With DFT-r2SCAN, we obtain for the (110) surface of alpha-ZrSi in Pnma (6.6 Å film) a work function Φ of 3.9 eV.
Calculations on a neutral S monovacancy (VS) in a sheet of ordered Hf₀.₅Zr₀.₅STe (36-atom cell) with DFT-PBEsol yield a work function Φ of 4.8 eV.
With DFT-PBEsol, we obtain for a (101̄0) slab of lanthanum iron aluminum silicide (La₃FeAl₃Si₂) in #189 (12.2 Å film) a work function Φ of 3.0 eV.
Calculations on a (010) slab of Y-Ni-Ga compound YNiGa in #62 (6.4 Å film) with rev-vdW-DF2 yield a work function Φ of 4.0 eV.
With DFT-PBEsol, we obtain for an ordered Hf₀.₈Zr₀.₂C(110) slab in #87 (5.2 Å film) a work function Φ of 3.7 eV.
Calculations on a (100) film of V3Mo (about 9 Å thick ({100} on the underlying cubic axes), with Cr for the outermost V) with DFT-PBEsol yield a work function Φ of 3.8 eV.
Calculations on a (100) slab of Au-Ag-In compound AuAg₄In in #65 (8.2 Å film) with DFT-HSE06 yield a work function Φ of 4.3 eV.
Calculations on a (001) film of AuIn (about 13 Å thick) with HISS+SOC yield a work function Φ of 4.6 eV.
With DFT-r2SCAN, we obtain for a (110) slab of Mg-Pt-In compound MgPtIn in #216 (8.9 Å film) a work function Φ of 4.1 eV.
Calculations on the (100) surface of SrCuRhSb2 in P4/nmm (4.5 Å film) with v2-sregTM yield a work function Φ of 3.5 eV.
Calculations on the (11-20) surface of Zr2Nb2C3 in R-3m (4.8 Å film) with DFT-HSE06 yield a work function Φ of 3.4 eV.
With DFT-PBEsol, we obtain for a (112̄0) slab of scandium nitride (Sc₂N) in #186 (9.6 Å film) a work function Φ of 3.1 eV.
Calculations on a sheet of tantalum cobalt telluride (TaCoTe₂) in #14 (1 layer) with BEEF-vdW yield a work function Φ of 4.6 eV.
Calculations on a (101̄1) slab of aluminum hafnium zirconium carbide (Al₄HfZr₂C₆) in #166 (8.6 Å film) with r2SCAN+SOC yield a work function Φ of 4.1 eV.
With DFT-PBEsol, we obtain for a (112̄0) slab of magnesium platinum gallium germanide (Mg₄Pt₂GaGe) in #187 (8.7 Å film) a work function Φ of 4.2 eV.
With DFT-HSE06, we obtain for the (110) surface of RhPd5 in P4/mmm (5.8 Å film) a work function Φ of 5.1 eV.
With DFT-HSE06, we obtain for a (101̄0) slab of hafnium iridium gallium germanide (Hf₃Ir₃GaGe₂) in #189 (22.5 Å film) a work function Φ of 4.1 eV.
With DFT-PBEsol, we obtain for a (100) slab of calcium ruthenium iridium silicide (CaRuIrSi₂) in #119 (8.2 Å film) a work function Φ of 4.4 eV.
Calculations on the (010) surface of Pb2FeBiO6 in C2/m (8.5 Å film) with DFT-PBEsol (remark: not the ground state) yield a work function Φ of 5.3 eV.
Calculations on the (110) surface of V5W4Cr in P4/mmm (8.5 Å film) with HSE12s yield a work function Φ of 4.9 eV.
Calculations on a (001) slab of chromium cobalt phosphide (CrCoP) in #62 (13.1 Å film) with DFT-r2SCAN (remark: doubtful) yield a work function Φ of 4.4 eV.
Calculations on a CuZr₄C₂N(112̄0) slab in #166 (4.9 Å film) with HISS yield a work function Φ of 3.0 eV.
With DFT-HSE06, we obtain for a (0001) slab of Sc-Co-Cu compound Sc₄Co₂Cu in #166 (14.1 Å film) a work function Φ of 2.9 eV.
With vdW-DF, we obtain for a (101) slab of Nb-Ru-Al compound Nb₂Ru₃Al in #123 (11.7 Å film) a work function Φ of 3.3 eV.